Calculated properties

Compound	Case	Method	Remark	Result
aqueous cleavage of the Si-O bond of Si(OH)3-OB(OH)3⁻ (a cluster model of borosilicate glass) by F⁻ with NH4⁺	associative reaction path, 1 M etchant as a preformed complex, 3 added explicit waters	LC-ωPBE-D3(BJ)/SMD//B3LYP-D4	this method missed its lab check; the change with temperature is unreliable	log10 of the Eyring rate per bond in s⁻¹ (80 °C, 1 mol/L of preassociated etchant) 3.0
aqueous Si–Si hydrolysis of the silicon model cluster SiF3–SiH(SiH3)2	pure water, 3 explicit water molecules added, via the associative pathway	LC-ωPBE-D3(BJ)/SMD//B3LYP-D4	this method missed its lab check; the change with temperature is unreliable	log10 of the Eyring rate per bond in s⁻¹ (80 °C, in pure water) -2.2; log10 of the Eyring rate per bond in s⁻¹ (160 °C, in pure water) -0.9
aqueous oxidation of the Si-As bond of SiF3-AsH2 (a cluster model of arsenic-doped silicon) by HO2⁻	explicit solvation by 3 extra waters, 1 molar etchant, oxidation in more than one elementary step	r²SCAN-D4/SMD//B3LYP-D4	this method missed its lab check; the change with temperature is unreliable	log10 of the Eyring rate per bond in s⁻¹ (80 °C, 1 mol/L of etchant) 8.2
Si(NHSiH3)F2-NHSiH3 + NH4⁺/HF2⁻ reaction in water (Si–N cleavage, silicon nitride cluster model)	associative reaction path, 1 M etchant as a preformed complex, 3 added explicit waters	LC-ωPBE-D3(BJ)/SMD//B3LYP-D4	this method missed its lab check; the change with temperature is unreliable; ωB97M-V's Si-N barriers are far below those from measured etch rates	log10 of the Eyring rate per bond in s⁻¹ (80 °C, 1 mol/L of preassociated etchant) 5.8
the aqueous oxidation of the Si-Si bond of SiH2(OH)-SiH3 (a cluster model of silicon) by H2O2 with HCl	3 further explicit waters, etchant at 1 mol/L, its parts already together, multistep oxidation	PBE0-D3(BJ)/SMD//B3LYP-D4	this method missed its lab check; the change with temperature is unreliable	log10 of the Eyring rate per bond in s⁻¹ (80 °C, 1 mol/L of preassociated etchant) -0.6
Si–H bond of SiH(NH2)2–H, a polysilazane or hydrogen-rich nitride cluster model, cleaved by HF2⁻ in water	associative attack at 1 molar etchant, with 3 more water molecules included explicitly	ωB97M-V/C-PCM//B3LYP-D4	this method missed its lab check; the change with temperature is unreliable; probably overstates the barrier, as another protonated group would leave first	log10 of the Eyring rate per bond in s⁻¹ (80 °C, 1 mol/L of etchant) -0.6
aqueous H3O⁺ attack on the Si-O bond of the SiH(CH3)2-OSiH3 cluster (silylated oxide or low-k film model) by acid hydrolysis	associative attack at 1 molar etchant, with 3 more water molecules included explicitly	r²SCAN-D4/SMD//B3LYP-D4	this method missed its lab check; the change with temperature is unreliable; probably too high, as the hydronium must stay beside the bond	log10 of the Eyring rate per bond in s⁻¹ (80 °C, 1 mol/L of etchant) -1.8; log10 of the Eyring rate per bond in s⁻¹ (160 °C, 1 mol/L of etchant) -0.8
Si-C bond oxidation of the low-k SiCOH model cluster Si(OSiH3)(OH)2-CH3 by aqueous H2O2/F⁻	3 extra explicit H2O, preassociated etchant at 1 mol/L, multistep oxidation	LC-ωPBE-D3(BJ)/SMD//B3LYP-D4	this method missed its lab check; the change with temperature is unreliable	log10 of the Eyring rate per bond in s⁻¹ (80 °C, 1 mol/L of preassociated etchant) -14.8
the aqueous cleavage of the Hf-O bond of HfF3-OSi(OH)3 (a cluster model of a silicate of Hf) by H2O2 (keeping its O-O bond)	3 further explicit waters, etchant at 1 mol/L, a path on which the metal first binds the new group	LC-ωPBE-D3(BJ)/SMD//B3LYP-D4	this method missed its lab check; the change with temperature is unreliable; B3LYP-D4 and ωB97M-V disagree, so the saddle may be misplaced; the metal has fewer neighbors than in many solids, so may react far more easily than its film; the metal may hold too few waters; ωB97M-V's barriers on metals are below measured ones; forms with a further bridge, which can be much lower, were left out	log10 of the Eyring rate per bond in s⁻¹ (80 °C, 1 mol/L of etchant) 6.0
water-induced Si–O bond scission in aqueous Si(OSiH3)F2-OSiH3 (a molecular model of SiO2)	pure water, 6 explicit water molecules added, via the associative pathway	PBE0-D3(BJ)/SMD//B3LYP-D4	this method missed its lab check; the change with temperature is unreliable	log10 of the Eyring rate per bond in s⁻¹ (80 °C, in pure water) 4.6; log10 of the Eyring rate per bond in s⁻¹ (160 °C, in pure water) 4.3
water-phase oxidation of Ge-H in the SiGe model cluster GeH2(SiH3)-H by H2O2 with the F⁻ anion	3 more explicit waters, c(etchant) = 1 mol/L, etchant preassembled, oxidation in one step	r²SCAN-D4/SMD//B3LYP-D4	this method missed its lab check; the change with temperature is unreliable; B3LYP-D4 and ωB97M-V disagree, so the saddle may be misplaced; ωB97M-V's barriers for Ge and SiGe are far above those from measured etch rates	log10 of the Eyring rate per bond in s⁻¹ (80 °C, 1 mol/L of preassociated etchant) -2.1
the aqueous cleavage of the Si-N bond of SiCl(OH)2-NHSiH3 (a cluster model of nitride with leftover Cl) by HO2⁻ (keeping its O-O bond)	3 further explicit waters, etchant at 1 mol/L, associative path	ωB97M-V/C-PCM//B3LYP-D4	this method missed its lab check; the change with temperature is unreliable; ωB97M-V's Si-N barriers are far below those from measured etch rates	log10 of the Eyring rate per bond in s⁻¹ (80 °C, 1 mol/L of etchant) 2.6
Zr-O bond scission in Zr(OH)3-OSi(OH)3 (Zr silicate cluster model) by aqueous HF in the presence of H3O⁺	via initial addition of the incoming ligand to the metal, 1 M etchant as a preformed complex, 3 added explicit waters	r²SCAN-D4/SMD//B3LYP-D4	this method missed its lab check; the change with temperature is unreliable; the metal has fewer neighbors than in many solids, so may react far more easily than its film; the metal may hold too few waters; ωB97M-V's barriers on metals are below measured ones; forms with a further bridge, which can be much lower, were left out	log10 of the Eyring rate per bond in s⁻¹ (80 °C, 1 mol/L of preassociated etchant) 4.9
the aqueous cleavage of the Si-O bond of Si(OSiH3)F2-OSiH3 (a cluster model of SiO2) by acid hydrolysis with H3O⁺	1 further explicit water, etchant at 1 mol/L, associative path	r²SCAN-D4/SMD//B3LYP-D4	this method missed its lab check; the change with temperature is unreliable; with so few waters the barrier may be far off	log10 of the Eyring rate per bond in s⁻¹ (80 °C, 1 mol/L of etchant) -4.1; log10 of the Eyring rate per bond in s⁻¹ (160 °C, 1 mol/L of etchant) -2.6
oxidative attack of aqueous H2O2, together with HF, on the Ge–Si bond of the SiGe model cluster GeH(SiH3)(OH)-SiH3	3 extra explicit H2O, preassociated etchant at 1 mol/L, multistep oxidation	ωB97M-V/C-PCM//B3LYP-D4	this method missed its lab check; the change with temperature is unreliable; ωB97M-V's barriers for Ge and SiGe are far above those from measured etch rates	log10 of the Eyring rate per bond in s⁻¹ (80 °C, 1 mol/L of preassociated etchant) 1.1
In-As bond oxidation in an aqueous medium with H2O2 as the oxidizing agent (InAs represented by an In(OH)2(H2O)-AsH2 cluster)	explicit solvation by 3 extra waters, 1 molar etchant, oxidation in more than one elementary step	DLPNO-CCSD(T)/CBS//B3LYP-D4 plus ωB97M-V/SMD solvation	this method missed its lab check; the metal has fewer neighbors than in many solids, so may react far more easily than its film; the metal may hold too few waters; ωB97M-V's barriers on metals are below measured ones	log10 of the Eyring rate per bond in s⁻¹ (25 °C, 1 mol/L of etchant) -3.2
aqueous acid attack by H3O⁺ on cluster-modeled InAs (In(OH)2(H2O)-AsH2) with hydrolytic In-As bond rupture	reactants plus 3 explicit H2O, etchant conc. 1 M, hydrolysis route	r²SCAN-D4/SMD//B3LYP-D4	this method missed its lab check; the change with temperature is unreliable; the metal has fewer neighbors than in many solids, so may react far more easily than its film; the metal may hold too few waters; ωB97M-V's barriers on metals are below measured ones	log10 of the Eyring rate per bond in s⁻¹ (80 °C, 1 mol/L of etchant) -0.1; log10 of the Eyring rate per bond in s⁻¹ (160 °C, 1 mol/L of etchant) 2.3
aqueous acid attack by H3O⁺ on cluster-modeled InN (InCl2(H2O)-NHIn(OH)2(H2O)) with hydrolytic In-N bond rupture	reactants plus 3 explicit H2O, etchant conc. 1 M, hydrolysis route	ωB97M-V/C-PCM//B3LYP-D4	this method missed its lab check; the change with temperature is unreliable; the metal has fewer neighbors than in many solids, so may react far more easily than its film; the metal may hold too few waters; ωB97M-V's barriers on metals are below measured ones; forms with a further bridge, which can be much lower, were left out	log10 of the Eyring rate per bond in s⁻¹ (80 °C, 1 mol/L of etchant) 1.6; log10 of the Eyring rate per bond in s⁻¹ (160 °C, 1 mol/L of etchant) 3.6
aqueous cleavage of the Ga-O bond of Ga(OH)2(H2O)-OSn(OH)3 (a cluster model of an oxide of In, Ga, Zn or Sn, such as IGZO or ITO) by H2O2 (keeping its O-O bond)	3 additional explicit H₂O, etchant at 1 mol L⁻¹, path starting with binding of the new group at the metal center	r²SCAN-D4/SMD//B3LYP-D4	this method missed its lab check; the change with temperature is unreliable; the metal has fewer neighbors than in many solids, so may react far more easily than its film; the metal may hold too few waters; ωB97M-V's barriers on metals are below measured ones; forms with a further bridge, which can be much lower, were left out	log10 of the Eyring rate per bond in s⁻¹ (80 °C, 1 mol/L of etchant) 6.7
breaking of the Ge-O bond in a cluster model of GeO2, Ge(OH)3-OGe(OH)3, on reaction with OH⁻ in the aqueous phase	associative attack at 1 molar etchant, with 6 more water molecules included explicitly	r²SCAN-D4/SMD//B3LYP-D4	this method missed its lab check; the change with temperature is unreliable	log10 of the Eyring rate per bond in s⁻¹ (80 °C, 1 mol/L of etchant) 9.6
the aqueous cleavage of the Si-O bond of Si(OH)3-OSi(OH)3 (a cluster model of SiO2) by HF	4 further explicit waters, etchant at 1 mol/L, associative path	PBE0-D3(BJ)/SMD//B3LYP-D4	this method missed its lab check; the change with temperature is unreliable	log10 of the Eyring rate per bond in s⁻¹ (80 °C, 1 mol/L of etchant) 2.9
reaction of the F⁻ anion with SiH2(GeH3)–GeH3 (model compound for SiGe) that cleaves the Si–Ge linkage in water	cluster-continuum, 1 added explicit waters, etchant at 1 M, addition–elimination via an adduct	PBE0-D3(BJ)/SMD//B3LYP-D4	this method missed its lab check; the change with temperature is unreliable; with so few waters the barrier may be far off; ωB97M-V's barriers for Ge and SiGe are far above those from measured etch rates	log10 of the Eyring rate per bond in s⁻¹ (80 °C, 1 mol/L of etchant) 4.5
aqueous cleavage of the Si-O bond of SiF-O at a corner of the prism Si6O9, on the edge between its two triangles, whose other corners bear H (a cluster model of SiO2) by HF with H3O⁺	associative reaction path, 1 M etchant as a preformed complex, 3 added explicit waters	ωB97M-V/C-PCM//B3LYP-D4	this method missed its lab check; the change with temperature is unreliable	log10 of the Eyring rate per bond in s⁻¹ (80 °C, 1 mol/L of preassociated etchant) 0.5
H3PO4-assisted attack of water on Si(OH)3-OAl(OH)2(H2O) (a cluster representing aluminum silicate) that breaks the Si–O bond in aqueous solution	associative attack at 1 molar etchant, with 3 more water molecules included explicitly	PBE0-D3(BJ)/SMD//B3LYP-D4	this method missed its lab check; the change with temperature is unreliable; the metal has fewer neighbors than in many solids, so may react far more easily than its film; the metal may hold too few waters; forms with a further bridge, which can be much lower, were left out	log10 of the Eyring rate per bond in s⁻¹ (80 °C, 1 mol/L of etchant) 2.3; log10 of the Eyring rate per bond in s⁻¹ (160 °C, 1 mol/L of etchant) 3.5
cleavage of the Ti–O bond by NH3 in water for the Ti(OH)3-OTi(OH)3 cluster model of TiO2	3 additional explicit H₂O, etchant at 1 mol L⁻¹, path starting with binding of the new group at the metal center	ωB97M-V/C-PCM//B3LYP-D4	this method missed its lab check; the change with temperature is unreliable; B3LYP-D4 and ωB97M-V disagree, so the saddle may be misplaced; the metal has fewer neighbors than in many solids, so may react far more easily than its film; the metal may hold too few waters; ωB97M-V's barriers on metals are below measured ones; forms with a further bridge, which can be much lower, were left out	log10 of the Eyring rate per bond in s⁻¹ (80 °C, 1 mol/L of etchant) 6.6
aqueous cleavage of the Si-O bond of Si(OH)3-OGe(OH)3 (a cluster model of SiGe's oxide) by F⁻ with NH4⁺	associative reaction path, 1 M etchant as a preformed complex, 3 added explicit waters	PBE0-D3(BJ)/SMD//B3LYP-D4	this method missed its lab check; the change with temperature is unreliable	log10 of the Eyring rate per bond in s⁻¹ (80 °C, 1 mol/L of preassociated etchant) 5.1
Si–C bond breaking by OH⁻ ions in aqueous solution for Si(OH)3–C6H5, a cluster model of an unexposed or plasma-treated low-k dielectric film	associative attack at 1 molar etchant, with 3 more water molecules included explicitly	ωB97M-V/C-PCM//B3LYP-D4	this method missed its lab check; the change with temperature is unreliable; B3LYP-D4 and ωB97M-V disagree, so the saddle may be misplaced	log10 of the Eyring rate per bond in s⁻¹ (80 °C, 1 mol/L of etchant) -3.7
cleavage of the Si-C bond in Si(OH)3-CF3 by aqueous F⁻, a cluster model for as-deposited and plasma-treated low-k dielectrics	associative attack at 1 molar etchant, with 3 more water molecules included explicitly	LC-ωPBE-D3(BJ)/SMD//B3LYP-D4	this method missed its lab check; the change with temperature is unreliable	log10 of the Eyring rate per bond in s⁻¹ (80 °C, 1 mol/L of etchant) 1.0
the aqueous oxidation of the Si-Ge bond of Si(OH)F2-GeH3 (a cluster model of SiGe) by H2O2	3 further explicit waters, etchant at 1 mol/L, multistep oxidation	r²SCAN-D4/SMD//B3LYP-D4	this method missed its lab check; the change with temperature is unreliable; ωB97M-V's barriers for Ge and SiGe are far above those from measured etch rates	log10 of the Eyring rate per bond in s⁻¹ (80 °C, 1 mol/L of etchant) 6.9
Si–N bond-breaking reaction between HF and Si(OH)3-NHSiH3 (silicon nitride in the cluster approximation) under aqueous conditions	associative attack at 1 molar etchant, with 2 more water molecules included explicitly	ωB97M-V/C-PCM//B3LYP-D4	this method missed its lab check; the change with temperature is unreliable; ωB97M-V's Si-N barriers are far below those from measured etch rates	log10 of the Eyring rate per bond in s⁻¹ (80 °C, 1 mol/L of etchant) 2.5
B–O bond-breaking reaction between the borosilicate glass model cluster [BF3-OSiH3]⁻ and OH⁻ in aqueous medium	with 3 extra water molecules treated explicitly, 1 mol L⁻¹ etchant, direct pathway involving no adduct	PBE0-D3(BJ)/SMD//B3LYP-D4	this method missed its lab check; the change with temperature is unreliable; continuum solvation is poor at so high a charge	log10 of the Eyring rate per bond in s⁻¹ (80 °C, 1 mol/L of etchant) -17.8
H3PO4 attack on cluster-modeled low-k organosilicate (Si(CH3)(OH)2-OSiH3) in water with Si-O bond rupture	associative attack at 1 molar etchant, with 6 more water molecules included explicitly	r²SCAN-D4/SMD//B3LYP-D4	this method missed its lab check; the change with temperature is unreliable	log10 of the Eyring rate per bond in s⁻¹ (80 °C, 1 mol/L of etchant) 1.1; log10 of the Eyring rate per bond in s⁻¹ (160 °C, 1 mol/L of etchant) 1.4